{"formula": "Sr₂Ge₄Te₅S", "sg": "C2/m, monoclinic", "xc": "DFT-r2SCAN", "theoretical Eg [eV]": 0.98}
{"formula": "NbAlO₄", "sg": "I4̄m2, tetragonal", "case": "I4̄m2 symmetry prior to optimization", "xc": "RS-DDH", "theoretical Eg [eV]": 3.59}
{"formula": "Ga₅AgS₄Se₄", "sg": "P4̄2m, tetragonal", "xc": "DFT-HSE06", "theoretical Eg [eV]": 1.48}
{"formula": "LaTi2PdRh", "sg": "Fmm2", "xc": "optB88-vdW", "theoretical Eg [eV]": 0.00}
{"formula": "TaNiP₂", "sg": "P6₃/mmc, hexagonal", "xc": "HISS", "theoretical Eg [eV]": 0.00}
{"formula": "ScLu₂Li₃Te₆", "sg": "P3̄1m, trigonal", "xc": "WC", "theoretical Eg [eV]": 0.60}
{"formula": "NiPdBr₆", "sg": "R3̄, rhombohedral", "xc": "revTPSS", "remark": "not the ground state", "theoretical Eg [eV]": 0.15}
{"formula": "η-Sn₄Au", "sg": "Ccce, orthorhombic", "case": "under uniaxial strain of +3% in the [100] direction", "xc": "DFT-HSE06", "theoretical Eg [eV]": 0.00}
{"formula": "NiFe₅", "sg": "P4/mmm, tetragonal", "case": "under uniaxial strain of -1.5% in the [001] direction", "xc": "DFT-HSE06", "remark": "not the ground state", "theoretical Eg [eV]": 0.00}
{"formula": "CuTiB", "sg": "Cmcm, orthorhombic", "xc": "optB88-vdW", "theoretical Eg [eV]": 0.00}
{"formula": "ZnCsP", "sg": "P6₃/mmc, hexagonal", "xc": "DFT-HSE06", "theoretical Eg [eV]": 1.19}
{"formula": "VTl₃Se₄", "sg": "I4̄3m, cubic", "case": "under biaxial strain of +4.5% in the (111) plane, other dimensions fixed", "xc": "HISS", "theoretical Eg [eV]": 2.63}